DFT results

compound & symmetry & case & theory & result \\
\hline
Cu₂GeTe₂S & Imm2, #44 & - & r2SCAN & DOS at E_F 0.22 per eV per atom \\
AgZrB & P3̄m1, #164 & - & r2SCAN & unscreened Drude plasma energy 2.77 eV; minimum unscreened plasma energy over polarizations 2.07 eV; lowest volume plasmon energy E_p 15.83 eV; Q_LSP (−ε′/ε″) at 633 nm 0.52; opaque-surface solar absorptance α_sol 41 %; daylight transmittance of a 10 nm film 34 % \\
Zn₂Pd₃Ba₃ & Cmcm, #63 & - & r2SCAN & optical reflectivity R at 450 nm 41 %; optical reflectivity R at 550 nm 50 %; optical reflectivity R at 633 nm 52 %; optical reflectivity R at 650 nm 53 % \\
C₁₆H₈F₄N₂ & C2/c, #15 & - & r²SCAN+rVV10 & effective hole mass parallel to b 5.7 mₑ; hole effective mass m_h* at 23° from the (001) normal 35 mₑ \\
PaYCa₂O₆ & R3, #146 & - & r2SCAN & Pa–O nearest-neighbor distance 2.18 Å; Y–O nearest-neighbor distance 2.24 Å; Ca–O nearest-neighbor distance 2.32 Å \\
BaCeP2 & R-3m & - & r²SCAN+rVV10 shifted to the HSE06 gap & calculated E_onset − E_g 0.21 eV; direct optical absorption onset E_onset at 10 μm⁻¹ 1.29 eV; direct-transition absorption coefficient α(589 nm) 53 per μm; limiting efficiency of a 0.5-micrometre-thick solar cell based on the direct absorption spectrum 25.9 % \\
TiFeF₆ & P1̄, #2 & - & r²SCAN+U & bulk-to-shear modulus ratio 0.81; longitudinal elastic wave velocity (v_l) 3.56 km s⁻¹; transverse sound velocity 2.43 km s⁻¹; average speed of sound 2.65 km s⁻¹; Debye temperature T_D 332 K; minimum lattice thermal conductivity 0.83 W/m-K \\
AgNi₄La & F4̄3m, #216 & - & r2SCAN & total magnetic moment per atom 0.25 μB per atom \\
C₅H₄ClNO₂ & P2₁/c, #14 & - & HSE06 & calculated min. direct gap 3.62 eV; calculated E_g^SOC 3.03 eV \\
AlZn₄Cu & Fmmm, #69 & - & r2SCAN & ε″ (interband, 0.5 eV) 87; ε″ (interband, 0.75 eV) 72; ε″ (interband, 1 eV) 55; ε″ (interband, 1.25 eV) 46; ε″ (interband, 1.5 eV) 38; ε″ (interband, 2 eV) 35 \\
RhCo₂S₄ & Imma, #74 & - & r2SCAN & total magnetic moment per atom 0.00 μB per atom \\
Ga₃RuSc & Pm3̄m, #221 & 99Ru Mössbauer spectrum & r2SCAN & Ru IS vs. Ru metal -0.39 mm/s; Ru Mössbauer quadrupole coupling constant e²qQ 0.13 mm/s; principal EFG component V_zz at the Ru site 1.70 ×10²¹ V/m²; Ru quadrupolar asymmetry parameter η_Q 0.00 \\